Computed values

compound & symmetry & case & theory & calculated VBM–CBM gap [eV] & lab value \\
\hline
uranium diantimonide & P4/nmm & +0.5% uniaxial strain along [100] & WC & 0.00 & unstrained USb2 (P4/nmm): band gap = 0 eV (a metal, no gap) \\
Zn3STe2 & I212121 & - & DFT (r2SCAN) & 0.34 & - \\
Cd$_4$SSe$_2$Te & Amm2 & at 8 GPa & evGW@r2SCAN & 1.45 & - \\
Ba4CuAuBi2 & P4/mmm & - & HSE12s & 0.35 & - \\
AlNiRu & Cmcm & - & r2SCAN+rVV10 & 0.00 & - \\
Co$_5$Zr & P6/mmm & - & hybrid DFT (HSE06) & 0.00 & - \\
Ge$_4$HfV$_6$Zr & Amm2 & -1.2% biaxial strain in the (001) plane & HISS & 0.00 & - \\
Cu$_2$F$_6$RbTl & I422 & at 4 GPa & hybrid DFT (HSE06) & 0.00 & - \\
I$_2$SeSr$_2$ & P$\bar{3}$m1 & on the lattice of Sr2TeI2 & HSE06+D3(BJ) & 3.91 & - \\
C$_8$MoNb$_4$Si$_3$ & P3m1 & +1.6% biaxial strain in the (0001) plane, other dimensions held & DFT (r2SCAN) & 0.00 & - \\
Ru3Ir4 & I4/mmm & - & DFT (PBEsol) & 0.00 & - \\
CaPtSn & P2$_1$3 & on the lattice of SrPtSn & DFT (LDA) & 0.00 & - \\